Calculated properties

crystal  system  theory  remark  result
F-terminated amorphous HfO2 (6.7 F nm⁻²)  C atom (bonded to H and 2 C) of intact adsorbed hexafluoroacetylacetone (enol), adsorbed at an areal density of 0.84/nm²  r2SCAN on r2SCAN+rVV10 geometries  one small patch, and a learned potential made the glass; the surface is metastable, as it has a lower form; a bond of the surface opens  Bader charge of C (ground state) 0.10 e; Bader charge of C (with the core hole, counting its charge) -1.22 e; adsorbate's gain of Bader electrons with the core hole (which overstates the charge transfer) 0.23
α-cristobalite SiO2(101) with 4.9 single silanols per nm²  C atom (in C3H9O5Si; bonded to 3 H and O; one of 3 alike) of the adsorbed product of the step O-SiMe(OMe)2* + O3 → O-Si(OMe)2(OOOMe)* (earlier: SiMe(OMe)3 binds at O-H and loses OMe as MeOH), coverage 0.61 per nm²  r2SCAN on r2SCAN+rVV10 geometries  the product may have lower forms  Bader charge of C (ground state) 0.43 e; Bader charge of C (with the core hole, counting its charge) -0.58 e; adsorbate's gain of Bader electrons with the core hole (which overstates the charge transfer) 0.09; range of the initial-state C 1s shifts over the like atoms (highest less lowest) 0.44 eV
NH2- and NH-covered beta-phase Si3N4(0001) (6.0 and 6.0 per nm², respectively)  C atom (in a molecule with no bond to the surface; bonded to 2 H, N and C; one of 4 alike) of intact adsorbed SiH2(NEt2)2, adsorbed at an areal density of 0.67/nm²  r2SCAN on r2SCAN+rVV10 geometries  -  Bader charge of C (ground state) 0.41 e; Bader charge of C (with the core hole, counting its charge) -0.74 e; adsorbate's gain of Bader electrons with the core hole (which overstates the charge transfer) 0.06; range of the initial-state C 1s shifts over the like atoms (highest less lowest) 0.18 eV
TaN(100) (cubic, clean, distorted)  C atom (bonded to 2 H, N and C; one of 4 alike) of intact adsorbed Hf(NEtMe)4, adsorbed at an areal density of 0.65/nm²  r2SCAN on r2SCAN+rVV10 geometries  the thin slab distorts; the surface is metastable, as it has a lower form; the hole is probably overscreened in this small cell  Bader charge of C (with the core hole, counting its charge) -0.76 e; adsorbate's gain of Bader electrons with the core hole (which overstates the charge transfer) 0.54